crystal & system & theory & remark & standard Gibbs energy change at 25 °C [kJ/mol] \\
\hline
aqueous conversion of [Ba(OH)2(H2O)5] (distorted capped trigonal prismatic, singlet) to [Ba(OH)2(H2O)3] (trigonal bipyramidal, singlet) & reaction balanced with liquid water & ωB97M-V/SMD//B3LYP-D4 with no outer waters & not checked against measurements & 9.3 \\
the aqueous conversion of [Co(C2H3N3)2(H2O)4]²⁺ (octahedral, quartet, ligand bound by 2 ring N, protonated at ring N ×2) to [Co(C2H3N3)2(H2O)3]²⁺ (trigonal bipyramidal, quartet, ligand bound by 2 ring N, protonated at ring N ×2) & balanced by liquid water; ligand, in any protonation state: 1,2,4-triazole & PBE0-D3(BJ)/SMD//B3LYP-D4 with no outer waters & not checked against measurements & 15.6 \\
aqueous conversion of [Ni(C4H5O6)(H2O)4]⁺ (octahedral, triplet, ligand bound by 1 alcohol OH and 1 carboxyl O, protonated at alcohol O, carboxyl O and coordinated alcohol O) to [Ni(C4H5O6)(H2O)5]⁺ (octahedral, triplet, ligand bound by 1 carboxyl O, protonated at alcohol O ×2 and carboxyl O) & balanced by liquid water; ligand, in any protonation state: L-tartrate & ωB97M-V/SMD//B3LYP-D4 with no outer waters & not checked against measurements & 4.0 \\
the aqueous conversion of [WO2(C2H4NO2)(OH)(H2O)] (distorted octahedral, singlet, ligand bound by 1 O on N and 1 carbonyl O, protonated at amide N) to [WO2(C2H4NO2)(OH)] (trigonal bipyramidal, singlet, ligand bound by 1 O on N and 1 carbonyl O, protonated at amide N) & balanced by liquid water; ligand, in any protonation state: acetohydroxamate & LC-ωPBE-D3(BJ)/SMD//B3LYP-D4 with no outer waters & not checked against measurements & 5.5 \\
aqueous conversion of [NiCl3(OH)(H2O)]²⁻ (distorted trigonal bipyramidal, triplet) to [NiCl3(OH)(H2O)2]²⁻ (octahedral, triplet) & reaction balanced with liquid water & ωB97M-V/SMD//B3LYP-D4 with no outer waters & not checked against measurements; a species may have a lower form & 18.9 \\
aqueous conversion of [Mn(NH3)4(H2O)2]²⁺ (octahedral, sextet) to [Mn(NH3)4]²⁺ (tetrahedral, sextet) & reaction balanced with liquid water & LC-ωPBE-D3(BJ)/SMD//B3LYP-D4 with no outer waters & not checked against measurements & 2.3 \\
the aqueous conversion of [HfF4(H2O)2] (octahedral, singlet) to [HfF4(H2O)3] (capped trigonal prismatic, singlet) & balanced by liquid water & LC-ωPBE-D3(BJ)/SMD//B3LYP-D4 with no outer waters & not checked against measurements & 23.0 \\
aqueous conversion of [Cu(CH4N2S)(H2O)3]⁺ (distorted tetrahedral, singlet, ligand bound by 1 S) to [Cu(CH4N2S)(H2O)2]⁺ (T-shaped, singlet, ligand bound by 1 S) & balanced by liquid water; ligand, in any protonation state: thiourea & PBE0-D3(BJ)/SMD//B3LYP-D4 with no outer waters & not checked against measurements & -7.6 \\
aqueous conversion of HP2O7³⁻ (singlet, protonated at phosphoryl O) to HP2O7³⁻ (singlet, closed by a hydrogen bond from an acidic OH to another of its oxygens, protonated at phosphoryl O) & ligand, in any protonation state: pyrophosphate & PBE0-D3(BJ)/SMD//B3LYP-D4 with no outer waters & not checked against measurements & -18.2 \\
aqueous conversion of C8H5O4⁻ (singlet, protonated at carboxyl O) to C8H5O4⁻ (singlet, closed by a hydrogen bond from an acidic OH to another of its oxygens, protonated at carboxyl O) & ligand, in any protonation state: phthalate & ωB97M-V/SMD//B3LYP-D4 with 12 explicit outer waters and a learned potential's vibrations & not checked against measurements; unsure by about 10 kJ/mol & 2.0 \\
aqueous conversion of [Cu(C2H6O7P2)(H2O)]⁻ (distorted T-shaped, singlet, ligand bound by 2 phosphoryl O, protonated at alcohol O and phosphoryl O ×2) to [Cu(C2H6O7P2)(H2O)2]⁻ (tetrahedral, singlet, ligand bound by 2 phosphoryl O, protonated at alcohol O and phosphoryl O ×2) & balanced by liquid water; ligand, in any protonation state: 1-hydroxyethane-1,1-diphosphonate & LC-ωPBE-D3(BJ)/SMD//B3LYP-D4 with no outer waters & not checked against measurements & 9.4 \\
aqueous conversion of [PbF(OH)(H2O)2] (seesaw, singlet) to [PbF(OH)(H2O)] (trigonal pyramidal, singlet) & reaction balanced with liquid water & ωB97M-V/SMD//B3LYP-D4 with no outer waters & not checked against measurements & -6.0 \\
aqueous conversion of [Mn(HO2)2(H2O)4] (octahedral, sextet, ligand bound by 2 O, protonated at O ×2) to [Mn(HO2)2(H2O)3] (trigonal bipyramidal, sextet, ligand bound by 2 O, protonated at O ×2) & balanced by liquid water; ligand, in any protonation state: peroxide & PBE0-D3(BJ)/SMD//B3LYP-D4 with no outer waters & not checked against measurements & -5.8 \\
aqueous conversion of [WO(OH)4(H2O)]⁻ (distorted octahedral, doublet) to [WO(OH)4]⁻ (square pyramidal, doublet) & reaction balanced with liquid water & PBE0-D3(BJ)/SMD//B3LYP-D4 with no outer waters & not checked against measurements & -20.9 \\
aqueous conversion of [Ni(C2HO4)(H2O)5]⁺ (octahedral, triplet, ligand bound by 1 carboxyl O, protonated at carboxyl O) to [Ni(C2HO4)(H2O)4]⁺ (octahedral, triplet, ligand bound by 2 carboxyl O, protonated at carboxyl O) & balanced by liquid water; ligand, in any protonation state: oxalate & LC-ωPBE-D3(BJ)/SMD//B3LYP-D4 with no outer waters & not checked against measurements & -5.3 \\
aqueous conversion of [Fe(NO3)3(H2O)2] (pentagonal bipyramidal, sextet, ligand bound by 5 O) to [Fe(NO3)3(H2O)2] (capped trigonal prismatic, sextet, ligand bound by 5 O) & ligand, in any protonation state: nitrate & ωB97M-V/SMD//B3LYP-D4 with 12 explicit outer waters and a learned potential's vibrations & not checked against measurements; unsure by about 10 kJ/mol & 6.0 \\
the aqueous conversion of [Zn(C3H3O4)(H2O)5]⁺ (octahedral, singlet, ligand bound by 1 carboxyl O, protonated at carboxyl O) to [Zn(C3H3O4)(H2O)3]⁺ (trigonal bipyramidal, singlet, ligand bound by 2 carboxyl O, protonated at carboxyl O) & balanced by liquid water; ligand, in any protonation state: malonate & r²SCAN-D4/SMD//B3LYP-D4 with no outer waters & not checked against measurements & 12.3 \\
aqueous conversion of [Ga(H2P2O7)(H2O)4]⁺ (octahedral, singlet, ligand bound by 2 phosphoryl O, protonated at phosphoryl O ×2) to [Ga(H2P2O7)(H2O)5]⁺ (octahedral, singlet, ligand bound by 1 phosphoryl O, protonated at phosphoryl O ×2) & balanced by liquid water; ligand, in any protonation state: pyrophosphate & LC-ωPBE-D3(BJ)/SMD//B3LYP-D4 with no outer waters & not checked against measurements & 14.4 \\
aqueous conversion of [BF2(OH)(H2O)] (tetrahedral, singlet) to [BF2(OH)] (trigonal planar, singlet) & reaction balanced with liquid water & LC-ωPBE-D3(BJ)/SMD//B3LYP-D4 with no outer waters & not checked against measurements & 7.8 \\
the aqueous conversion of [Ni(C6H6O7)(H2O)3] (octahedral, triplet, ligand bound by 1 alcohol OH and 2 carboxyl O, protonated at carboxyl O and coordinated alcohol O) to [Ni(C6H6O7)(H2O)5] (octahedral, triplet, ligand bound by 1 carboxyl O, protonated at alcohol O and carboxyl O) & balanced by liquid water; ligand, in any protonation state: citrate & PBE0-D3(BJ)/SMD//B3LYP-D4 with no outer waters & not checked against measurements & 19.0 \\
the aqueous conversion of [Ag(C3H4N2)(H2O)2]⁺ (T-shaped, singlet, ligand bound by 1 ring N, protonated at ring N) to [Ag(C3H4N2)(H2O)]⁺ (linear, singlet, ligand bound by 1 ring N, protonated at ring N) & balanced by liquid water; ligand, in any protonation state: imidazole & LC-ωPBE-D3(BJ)/SMD//B3LYP-D4 with no outer waters & not checked against measurements & -10.7 \\
the aqueous conversion of [Ta(C3H2O4)(C3H3O4)(OH)2(H2O)] (distorted octahedral, singlet, ligand bound by 3 carboxyl O, protonated at carboxyl O) to [Ta(C3H2O4)2(OH)(H2O)] (octahedral, singlet, ligand bound by 4 carboxyl O) & balanced by liquid water; ligand, in any protonation state: malonate & LC-ωPBE-D3(BJ)/SMD//B3LYP-D4 with no outer waters & not checked against measurements & -4.2 \\
the aqueous conversion of [Cu(C2H2N3)(H2O)] (linear, singlet, ligand bound by 1 ring N) to [Cu(C2H3N3)(OH)] (linear, singlet, ligand bound by 1 ring N, protonated at ring N) & balanced by liquid water; ligand, in any protonation state: 1,2,3-triazole & PBE0-D3(BJ)/SMD//B3LYP-D4 with no outer waters & not checked against measurements & 4.6 \\
aqueous conversion of [Zr(H3SiO4)(OH)(H2O)6]²⁺ (dodecahedral, singlet, ligand bound by 1 O, protonated at O ×3) to [Zr(H3SiO4)(OH)(H2O)4]²⁺ (octahedral, singlet, ligand bound by 1 O, protonated at O ×3) & balanced by liquid water; ligand, in any protonation state: silicate & r²SCAN-D4/SMD//B3LYP-D4 with no outer waters & not checked against measurements & -4.0 \\